Computed values

formula, symmetry, case, theory, result
BaIrIn, P21/c, iridium-193 Mössbauer spectra, DFT (r2SCAN), δ(Ir) relative to metallic Ir 0.82 mm/s
Zr3Fe8Ir, R3m, iridium-193 Mössbauer spectra, DFT (r2SCAN), δ(Ir) relative to metallic Ir 0.34 mm/s
HfZr2Ir, I-42m, iridium-193 Mössbauer spectra, DFT (r2SCAN), δ(Ir) relative to metallic Ir 2.57 mm/s
La5Ir2Ge5, C2/m, iridium-193 Mössbauer spectra, DFT (r2SCAN), δ(Ir) relative to metallic Ir 0.96 mm/s
Ce6IrBr10, P-1, iridium-193 Mössbauer spectra, DFT (r2SCAN), δ(Ir) relative to metallic Ir 3.66 mm/s
Mg2Ir2Al, Immm, 193Ir Mössbauer spectrum, DFT (r2SCAN), δ(Ir) relative to metallic Ir 1.06 mm/s
Mg3Rh2IrIn3, P-62m, 193Ir Mössbauer spectrum, DFT (r2SCAN), δ(Ir) relative to metallic Ir 0.28 mm/s
Ir2ZnSn2, Immm, 193Ir Mössbauer spectrum, DFT (r2SCAN), δ(Ir) relative to metallic Ir -0.47 mm/s
Ti4IrZn3, P4/mmm, iridium-193 Mössbauer spectra, DFT (r2SCAN), δ(Ir) relative to metallic Ir 2.01 mm/s
Fe4Rh3Ir, Pmmm, iridium-193 Mössbauer spectra, DFT (r2SCAN), δ(Ir) relative to metallic Ir 0.09 mm/s
Zr6IrN4, Cmcm, 193Ir Mössbauer spectrum, DFT (r2SCAN), δ(Ir) relative to metallic Ir 2.37 mm/s
TiMnRuIr, F-43m, 193Ir Mössbauer spectrum, DFT (r2SCAN), δ(Ir) relative to metallic Ir 1.00 mm/s
YMg5Ir2, Immm, 193Ir Mössbauer spectrum, DFT (r2SCAN), δ(Ir) relative to metallic Ir 1.66 mm/s
Eu3Ir4Ge4, I-43m, iridium-193 Mössbauer spectra, DFT (r2SCAN), δ(Ir) relative to metallic Ir -0.22 mm/s
YbIr3B2, P6/mmm, iridium-193 Mössbauer spectra, DFT (r2SCAN), δ(Ir) relative to metallic Ir -0.19 mm/s
Co3Ir, I4/mmm, iridium-193 Mössbauer spectra, DFT (r2SCAN), δ(Ir) relative to metallic Ir 0.73 mm/s
Cs2IrCl2F4, I4/mmm, iridium-193 Mössbauer spectra, r2SCAN+rVV10, δ(Ir) relative to metallic Ir -1.23 mm/s
Rh5Ir, C2/m, iridium-193 Mössbauer spectra, DFT (r2SCAN), δ(Ir) relative to metallic Ir 0.74 mm/s
La2Ir2Al, Cmce, iridium-193 Mössbauer spectra, DFT (r2SCAN), δ(Ir) relative to metallic Ir 1.47 mm/s
HfNiIrPt, Pmmm, iridium-193 Mössbauer spectra, DFT (r2SCAN), δ(Ir) relative to metallic Ir 0.48 mm/s
NbIrPd, Cmcm, iridium-193 Mössbauer spectra, DFT (r2SCAN), δ(Ir) relative to metallic Ir 1.02 mm/s
LiIrCdH6, F-43m, iridium-193 Mössbauer spectra, DFT (r2SCAN), δ(Ir) relative to metallic Ir 0.39 mm/s; QS(Ir) 0.00 mm/s
SrCaIrGa, R3m, iridium-193 Mössbauer spectra, r2SCAN+rVV10, δ(Ir) relative to metallic Ir 1.32 mm/s
LaY2Ir2PtZn3, Amm2, iridium-193 Mössbauer spectra, DFT (r2SCAN), δ(Ir) relative to metallic Ir 2.11 mm/s
BaNiIrP2, I-4m2, 193Ir Mössbauer spectrum, DFT (r2SCAN), δ(Ir) relative to metallic Ir 0.23 mm/s
Ca2CoIr, R3m, iridium-193 Mössbauer spectra, r2SCAN+rVV10, δ(Ir) relative to metallic Ir 2.46 mm/s
Y5Rh4Ir, P4/mmm, iridium-193 Mössbauer spectra, DFT (r2SCAN), δ(Ir) relative to metallic Ir 1.50 mm/s
CoNi3Ir2, Fddd, iridium-193 Mössbauer spectra, DFT (r2SCAN), δ(Ir) relative to metallic Ir 0.78 mm/s
La5IrAu2, Pbam, iridium-193 Mössbauer spectra, DFT (r2SCAN), δ(Ir) relative to metallic Ir 3.73 mm/s
Mn2Fe2NiIrAl2, P-4m2, iridium-193 Mössbauer spectra, DFT (r2SCAN), δ(Ir) relative to metallic Ir 0.50 mm/s
MnNiIr2, P4/mmm, iridium-193 Mössbauer spectra, DFT (r2SCAN), δ(Ir) relative to metallic Ir 0.73 mm/s
Ni5IrTe12, C2/m, 193Ir Mössbauer spectrum, r2SCAN+rVV10, δ(Ir) relative to metallic Ir -0.58 mm/s